## Pb3SeO6 (R-3)
WC results
effective mass of electrons: 0.44 m_e